First-principles data

Q: What does hybrid DFT (HSE06) give for W incorporated on the Hf sublattice next to La incorporated on the Hf sublattice in m-HfO2 (charge +2, spin 1/2, about C1 symmetry, nucleus: Hf with 7 O at 2.01 to 2.56 Å, 2.56 Å from the atom with the most spin)?
A: The local spin population from Voronoi analysis is -0.014 electrons, the net s-electron spin within the atom's projector augmented-wave sphere is -0.001 electrons, the p-orbital spin population in the atom's PAW sphere is -0.001 electrons and the d contribution to the site's PAW-sphere spin magnetisation is -0.013 electrons.

Q: What does r²SCAN on HSE06 geometries give for Mo incorporated on the Si sublattice in 4H-SiC in P63mc (4H polytype, charge +1, spin 1/2, on the quasi-cubic site of Si, about Cs symmetry, nucleus: Si with 4 C at 1.87 to 1.90 Å, 3.08 Å from the atom with the most spin, mean of 2 alike)?
A: The local spin population from Voronoi analysis is 0.015 electrons.